(0001)-oriented 4H-SiC with a single OH attached to every outermost silicon atom, Br atom (bonded to Hf; accepting an H bond from O; one of 4 alike) of intact adsorbed HfBr4, adsorbed at an areal density of 1.02/nm² by r²SCAN ΔSCF on r²SCAN+rVV10 geometries (remark: not checked against measurements; an idealized termination) => core-level Br 3d5/2 binding-energy shift (relative to Br bonded to Hf in gaseous HfBr4) -3.46 eV, initial-state part of the Br 3d5/2 shift (relative to Br bonded to Hf in gaseous HfBr4) -2.32 eV, final-state (screening) part of the Br 3d5/2 shift (relative to Br bonded to Hf in gaseous HfBr4) -1.14 eV
amorphous SiBCN with 8% H (modelled as Si28B24N54C8H10), reaction Si-N + H2 → Si-H + H-N of one molecule with one Si-N bond, at one 1.86 Å bond picked for a low transition state, with the attacked Si bonded to 3 N and 1 C, and the leaving N to 3 Si at angles of 107° and 119° to the bond, at the transition state by r²SCAN+rVV10 (remark: the glass is a bond-switching model) => imaginary wavenumber with the rest of the glass held still 1357 cm-1, distance from the attacked Si to the leaving N 2.00 Å, distance from the attacked Si to the molecule's attacking H 1.81 Å, distance from the molecule's attacking H to the transferred H 1.03 Å, distance from the leaving N to the transferred H 1.33 Å
reaction Ir(MeCp)(cod)* → Ir(cyclo[CCH2CH2CHCHCH2CH2CH])(MeCp)* + H* on Ir(211), cod: 1,5-cyclooctadiene by harmonic transition-state theory on r²SCAN+rVV10//rev-vdW-DF2 (remark: the same calculation in rev-vdW-DF2 missed its lab check on barriers) => log10 of the forward rate constant in s⁻¹ (200 °C) 11.2, log10 of the forward rate constant in s⁻¹ (300 °C) 11.5, log10 of the forward rate constant in s⁻¹ (400 °C) 11.8, log10 of the backward rate constant in s⁻¹ (300 °C, per site at unit coverages) -4.8, log10 of the reaction probability per collision from the gas (300 °C) 0.0
β-Si3N4(0001) with NH2 and NH coverages of 6.0 and 6.0 nm⁻², band of the rock of CH3 bonded to N (mixed with the antisymmetric deformation of CH3 bonded to N; the highest in wavenumber of 3 such; 2 modes per cell) at the reacting site after the step N-H* + SiMe2(NMe2)2 → N-SiMe(NMe2)2* + CH4, simulation cell of 1.5 nm² by r²SCAN+rVV10 (remark: not checked against measurements; the product may have lower forms) => infrared intensity (per cell, field normal to the surface) 19 km/mol
zinc-blende InP, N-O pair (NP–OP), charge 0, Cs symmetry, local vibrational mode: the highest of 6 by DFT-r2SCAN => isotope shift of the harmonic wavenumber (¹⁵N in place of ¹⁴N at the defect's N) -14.3 cm-1
dissociation of an isolated AlCl(OH)2 molecule into Al(OH)2 and Cl⁻ upon capture of a free electron by B2GP-PLYP-D3(BJ)//ωB97X-D3(BJ) (remark: not checked against measurements) => thermochemical threshold energy at 0 K 1.54 eV
F⁻ formation from gaseous CF3CH2I by electron-induced ion-pair dissociation, leaving CH2ICF2⁺, parent molecule: 1,1,1-trifluoro-2-iodoethane by CCSD(T)//ωB97X-D3(BJ) (remark: not checked against measurements) => thermochemical threshold energy at 0 K 9.63 eV
Co(0001), with a full layer of H in fcc hollows, band of the up-and-down vibration of H bonded to three Co (mixed with the in-plane vibration of H bonded to three Co; 16 modes per cell), simulation cell of 0.8 nm² by rev-vdW-DF2 (remark: not checked against measurements) => infrared intensity (per cell, field normal to the surface) 0.0 km/mol
C54 TiSi2(001) / 7 atomic planes of Ti-terminated rock-salt TiN(111) / C54 TiSi2(001) junction, bottom layer first, surface-cell ratio 3:7:3, strain ≤ 3%, close-packed rows twisted 18° at the lower interface and 18° at the upper, axes ordered a < b < c by DFT-r2SCAN (remark: an idealized interface) => interlayer spacing (between the lower TiSi2 and the TiN) 2.27 Å, shortest Si-N distance (between the lower TiSi2 and the TiN) 3.31 Å, shortest Si-Ti distance (between the lower TiSi2 and the TiN) 2.47 Å, shortest Ti-N distance (between the lower TiSi2 and the TiN) 3.61 Å, shortest Ti-Ti distance (between the lower TiSi2 and the TiN) 2.67 Å
bare ruthenium(0001), reaction HfCl4 → HfCl3* + Cl* at a full inhibitor layer of N,N-dimethylaniline (bound by PhNMe2 → C8H10N* + ½ H2; 1.9 per nm²), 1.57 nm² supercell, gas pressure 10 Pa by transition-state theory on rev-vdW-DF2//r²SCAN+rVV10 (remark: not checked against measurements; from a constrained structure, not a true saddle; the inhibitors move aside, over an unknown barrier; the product can fall back, so it assumes a further step that takes 1 s; the top may be a constrained point on the way into the layer; with estimated vibrations) => log10 of the net rate per site in s⁻¹, ignoring competing reactions (150 °C) -17.1, log10 of the net rate per site in s⁻¹, ignoring competing reactions (250 °C) -16.4, log10 of the net rate per site in s⁻¹, ignoring competing reactions (350 °C) -15.8
low-density amorphous InGaZnO4 (5.24 g/cm³), Zn atom (bonded to 4 O at 1.95 to 2.03 Å), quenched, defect-free, sample ID 5 by DFT-r2SCAN (remark: such values missed their lab check; a learned potential made the glass) => quadrupole coupling C_Q of ⁶⁷Zn -13.0 MHz, field-gradient asymmetry η 0.79
orthorhombic (Pca2_1) ZrO2(001) ferroelectric capacitor with N-terminated VN(111) electrodes at zero bias, 8 cation planes across the film, misfit taken up by straining the rock-salt VN, abrupt single-domain approximation, P measured from cubic fluorite, planes indexed from the interface at the tail of P by r²SCAN+rVV10 (remark: not checked against measurements; the electrode is strained by up to 5.0%; an electrode reconstructed) => density of states at the Fermi level in cation plane 7 0.0019 per eV per cation, density of states at the Fermi level in cation plane 8 0.028 per eV per cation
the gas-phase dissociative electron attachment e⁻ + HfCl3(NMe2) → HfCl3 + NMe2⁻ by r²SCAN-D4//ωB97X-D3(BJ) (remark: not checked against measurements) => thermochemical threshold energy at 0 K 3.62 eV
Cu at the coincidence interface of Ru(0001) with N-terminated WC-type TaN(0001), one solute atom per 1.01 nm², matched at 16:13 surface cells, rotated by 13.9°, TaN strained by 2.2% and 2.2% by DFT-PBEsol (remark: the same calculation in r2SCAN missed its lab check; an idealized interface, with no sites tried inside the TaN; the fracture surfaces are metastable) => Rice-Wang change in the work of separation per solute atom (negative if embrittling) (solute on the TaN fracture surface) 0.33 eV
H-terminated Si(110) except at the reaction site, reaction CH3* + H* → CH4(g) (recombinative desorption) at two top atoms that surface each other across a trough (Si-CH3 and Si-H), surface supercell of 1.25 nm² by RPBE//r²SCAN+rVV10 (remark: not checked against measurements) => reaction energy (to the separated products) 1.48 eV, reaction energy (to the adsorbed products, before desorption) 1.53 eV, desorption energy of the gaseous product -0.05 eV
hexagonal GaN, Ge-H pair (Ge_Ga–H_i), total magnetization (μB): 1 for q = +1, 0 for q = 0, metastable minimum for q = 0 by HISS (remark: one charge is never the lowest (negative U); the pair isn't bound at some charges; such values missed their lab check) => vertical emission energy if radiative (electron capture at charge +1) 0.17 eV, vertical photoionization energy (electron release from charge 0) 2.05 eV, vertical emission energy if radiative (hole capture at charge 0) 2.01 eV, vertical photoionization energy (hole release from charge +1) 3.88 eV
a-HfO2 slab with 6.7 surface OH per nm², reaction O-H* + HfCp2Me2 → O-Hf(C5H5)2Me* + CH4 (HfCp2Me2 = bis(cyclopentadienyl)dimethylhafnium) at a full inhibitor layer of acetic acid (bound by AcOH + OH* → C2H3O2* + H2O; 6.7 per nm²), less one molecule per cell,, 1.19 nm² supercell, gas pressure 10 Pa by transition-state theory on ωB97M-V//r²SCAN+rVV10 (remark: not checked against measurements; a surface atom is drawn up, over an unknown barrier; one patch of a glass that a learned potential made; with estimated vibrations) => Arrhenius activation energy of desorption of the gaseous product (250 °C) 0.16 eV, log10 of the rate constant of desorption of the gaseous product in s⁻¹ (250 °C) 11.4
AlN(0001) with 75% OH and 25% H2O on the top-layer Al sites, surface N atom (bonded to 4 Al; 2.4 Å below the surface's top heavy atom; one of 12 alike) by r²SCAN ΔSCF on r²SCAN+rVV10 geometries (remark: its lab check passed, but had no case like this; the slab has an unscreened polarization field; the surface is metastable, as it has a lower form) => core-level N 1s binding energy (from the vacuum level, calibrated to one measured line) 401.63 eV, final-state (screening) part of the N 1s shift (relative to the substrate's own line) 0.19 eV
ordered In0.75Al0.25As (P-43m, No. 215), interstitial Mg (Mg_i), ordered compound, μi set to the pure elements by rev-vdW-DF2 with HSE06 band edges (remark: a lower state may be missing; not checked against measurements) => formation energy with Fermi level in mid gap 0.09 eV, most stable charge with Fermi level in mid gap 2 e
EtSH adsorbed on bare β-Mo2N(001), associative (non-dissociative) adsorption at 0.69 nm⁻² by r²SCAN+rVV10 (remark: the surface is metastable, as it has a lower form; at best metastable, as a reacted form is lower in r2SCAN+rVV10) => shortest bond from adsorbate S to surface Mo 2.52 Å, largest change in S-C bond length on adsorption 0.021 Å, largest change in C-H bond length on adsorption 0.017 Å
TaNCl3* dissociation to TaNCl2* + Cl* over ε-TaN(10-11) with N termination by r²SCAN+rVV10//rev-vdW-DF2 (remark: the same calculation in rev-vdW-DF2 missed its lab check) => activation barrier from the adsorbed reactant 0.02 eV
the gas-phase dissociative ionization e⁻ + SiMe2(NEt2) → SiMe(NEt2)⁺ + CH3 + 2 e⁻ by CCSD(T)//ωB97X-D3(BJ) (remark: not checked against measurements) => thermochemical threshold energy at 0 K 9.45 eV
amorphous mixed oxide of indium, gallium and zinc in the atomic proportions 3:2:1, O atom (bonded to 1 In and 2 Ga at 1.83 to 2.12 Å), quenched, defect-free, sample ID 1 by DFT-r2SCAN (remark: such values missed their lab check; a learned potential made the glass) => quadrupole coupling C_Q of ¹⁷O 3.39 MHz, field-gradient asymmetry η 0.25
Ir-Al compound IrAl (Pm-3m, No. 221), randomly distributed H interstitials, 6.1 defects per 100 lattice sites, static lattice, directionally averaged by LDA + Kubo-Greenwood on PBEsol geometries (remark: not checked against measurements; over 15% unsure, as the sampled cells differ; the extrapolation to zero broadening is over 20% unsure; spin-orbit coupling, which is left out, would probably raise it; a cell changed shape, which a film might not allow; not fully relaxed) => residual resistivity 31.6 μΩ cm, residual resistivity per defect concentration 5.2 μΩ cm per % of sites